- Pd₄Cu₅Al (space group P1̄): DFT-r2SCAN Vzz at the Al nucleus 1.73 ×10²¹ V/m², EFG asymmetry parameter η at the Al site 0.19, magnitude of CQ(Al) 6.12 MHz, maximum aluminum nuclear quadrupole resonance (NQR) frequency 1.82 MHz
- Li₂NiCl₄ (space group Cmmm): DFT-HSE06 largest magnitude of the magnetisation integrated over one Ni-centred atomic sphere 1.69 μB
- Rb2NaZrCl6 (space group Fm-3m): r²SCAN+rVV10 formation energy -2.21 eV per atom
- Pd₅Zn₂In (space group Pbam): DFT-r2SCAN unscreened Drude plasma energy 4.60 eV, unscreened plasma energy (minimum over polarisation directions) 4.30 eV, LSPR quality factor −ε′/ε″ (λ = 633 nm) 0.68, solar absorptance of an opaque sample 34 %, visible transmittance T_vis at a film thickness of 10 nm 26 %, energy width ΔE of the hyperbolic window 0.00 eV
- TiW₃(PO₄)₆ (space group P1): r²SCAN+U me* (DOS) 4.6 m0, NC (300 K) 2.5e+20 cm⁻³, energy offset of the next same-spin conduction band 0.05 eV, effective hole mass for density of states calculations 17 m0, NV (300 K) 1.7e+21 cm⁻³, energy separation to the next valence band of the same spin 0.03 eV
- InRh₄Te₈ (space group F4̄3m): r²SCAN+rVV10 formation energy -0.40 eV per atom
- K₂PaU₂Se₆ (space group C2/m): r²SCAN+rVV10 formation energy -1.62 eV per atom
- ThRu₂Si₂ (space group I4/mmm): DFT-r2SCAN Vzz at the Th nucleus -35.1 ×10²¹ V/m², EFG asymmetry parameter η at the Th site 0.00, magnitude of CQ(Th) 2643 MHz, maximum thorium nuclear quadrupole resonance (NQR) frequency 793 MHz, Vzz at the Ru nucleus 2.45 ×10²¹ V/m², EFG asymmetry parameter η at the Ru site 0.00
- SrLaAsO (space group Pmc2₁): r²SCAN+rVV10 mh* (∥ a) 0.16 m0, hole mass parallel to the c-axis 0.60 m0
- La3Ag2Au4 (space group C2/m): DFT-r2SCAN (ρλ)_max (worst transport axis) 20.5 ×10⁻¹⁶ Ω m²
- Ti₄Ru₃Cu (space group Pmmm): DFT-r2SCAN Vzz at the Cu nucleus -0.27 ×10²¹ V/m², EFG asymmetry parameter η at the Cu site 0.03, magnitude of CQ(Cu) 1.42 MHz, maximum copper nuclear quadrupole resonance (NQR) frequency 0.711 MHz
- Y₂TiIr₄P₃ (space group P4̄m2): DFT-r2SCAN interband imaginary permittivity ε″ at 0.5 eV 28, interband imaginary permittivity ε″ at 0.75 eV 28, interband imaginary permittivity ε″ at 1 eV 16, interband imaginary permittivity ε″ at 1.25 eV 13, interband imaginary permittivity ε″ at 1.5 eV 13, interband imaginary permittivity ε″ at 2 eV 10
- Na₂PbCoO₄ (space group I4̄): r²SCAN+U formation energy -1.38 eV per atom
- Sc₂NbPd₉ (space group P4/mmm): DFT-r2SCAN elastic stiffness C11 261 GPa, elastic stiffness C12 134 GPa, elastic stiffness C13 135 GPa, elastic stiffness C33 255 GPa, elastic stiffness C44 102 GPa, elastic stiffness C66 106 GPa
- strontium diiodide (space group Pnma): DFT-HSE06 calculated band gap Eg 4.70 eV
- Pb₂VO(SeO₃)₃ (space group P2₁/c): r²SCAN+U NV (300 K) 1.9e+20 cm⁻³, energy separation to the next valence band of the same spin 0.00 eV, splitting between the highest spin-up and highest spin-down valence states 0.76 eV